Calculated properties

Ba5Zr2O9 (P2/c), temperature: 300 by r²SCAN → largest eigenvalue of κ_lat (r2SCAN, phonon BTE, T = 300 K) 1.72 W/(m K), directionally averaged lattice thermal conductivity κ_l at 300 K for a monoisotopic composition (Peierls–Boltzmann equation, r2SCAN) 1.34 W/(m K), Γ_4ph/Γ_total of heat-carrying phonons at 300 K (r2SCAN, BTE) 11 %, MFP below which phonons contribute 50% of κ_lat at 300 K (r²SCAN, BTE) 5.2 nm
mercury iodide (Hg₄I) (P6/mmm) by r2SCAN+rVV10 → bandwidth of hyperbolic dispersion 1.04 eV, C* 3, lightness index L* 74, redness (a*) 0.00, b* color value (+ yellow, − blue) 3, minimum plasma energy over polarizations 1.49 eV
scandium thallium nitride (Sc₃TlN) (Pm3̄m) by r²SCAN → density 6.65 g/cc, formation energy with respect to competing phases -111 meV/atom, cohesive energy 5.00 eV per atom, density of states at the Fermi energy 0.46 per eV per atom
Cs2Cd3PbBi4 (P-4m2) by r²SCAN → bandwidth of hyperbolic dispersion 0.00 eV, C* 6, lightness index L* 75, redness (a*) -5, b* color value (+ yellow, − blue) -3, solar absorptance α_s (flat surface) 56 %
BaCu2S2 (I4/mmm) by GGA-PBE → heat of formation -0.9 eV per atom
NaSr₂Ca₂ intermetallic (P6₃/mmc) by r²SCAN → density 1.92 g/cc, formation energy with respect to competing phases 51 meV/atom, cohesive energy 1.72 eV per atom, density of states at the Fermi energy 1.25 per eV per atom
CaSiF6 (R-3) by HSE06, on the structure from r2SCAN → high-frequency dielectric constant (HSE06) 1.85
Ho1 O6 Pb2 Sb1 (P2₁/c) by HSE (remark: 4f levels left out) → calculated energy gap 3.8 eV
molybdenum rhenium aluminum silicide (Mo₂ReAlSi₅) (I4mm) by LDA → TDDFT absorption depth at 30.4 nm 23.7 nm, TDDFT absorption depth at 58.4 nm 15.3 nm, R(30.4 nm) from TDDFT 0.43 %, R(58.4 nm) from TDDFT 36.4 %
Br1 La1 O1 (P4/nmm) by r²SCAN (remark: without LO-TO splitting) → highest-frequency Γ mode without LO–TO splitting 454 cm-1
potassium copper gold sulfide (KCuAu₂S₂) (P2/c) by r²SCAN → heat of formation -0.5 eV per atom
strontium nitride (Sr₃N) (P6₃/mcm) by r²SCAN → minimum plasma energy over polarizations 2.66 eV, solar absorptance α_s (flat surface) 51 %, plasmonic figure of merit −ε′/ε″ at 633 nm 0.24, optical reflectivity at a wavelength of 633 nm 28 %, luminous transmittance in daylight (10 nm film) 77 %